Computed values

According to PET-OMat-S (machine-learned potential), the Ti-Nb-Cu compound TiNbCu₃ in I4mm has a ΔEf of 0.02 eV/atom. At the DFT (PBE) level, the bismuth aluminum oxide BiAl₃O₆ in Cm shows a ΔEf of -2.33 eV/atom. According to DFT (PBE), Ni₂Pd₂GeSi₃ in Pm has a ΔEf of -0.44 eV/atom. At the DFT (PBEsol) level, the lead zinc sulfide PbZnS₂ in R-3m shows a ΔEf of -0.49 eV/atom. As measured, SiO2 (P42/mnm) has a formation enthalpy of -874.4 kJ/mol (stishovite, 298 K). At the RPBE level, stishovite (silica) in P4₂/mnm (remark: doubtful: it includes the strain energy of another functional's geometry) shows a ΔEf of -2.37 eV/atom. According to DFT-LDA, Sn₃Si₂C₃ in P3m1 has a ΔEf of 0.41 eV/atom. At the SevenNet-0 (machine-learned potential) level, NaSbSe₂ in R-3m shows a ΔEf of -0.65 eV/atom. According to DFT (PBEsol), the Li-Ag-Cd compound Li₂AgCd in F-43m has a ΔEf of -0.23 eV/atom. According to PET-OMat-S+D3(BJ) (machine-learned potential), Al₄Se₃S in P3m1 has a ΔEf of -0.71 eV/atom. At the DFT (PBE) level, the Be-Dy-Mn compound Be₁₅Dy₆Mn₈ in R3m shows a ΔEf of 0.00 eV/atom. According to DFT (PBE), Fe5Co2PdNi2 in P4/mmm has a ΔEf of 0.02 eV/atom. At the DFT (PBE) level, Al₃P₂As in Imm2 shows a ΔEf of -0.62 eV/atom.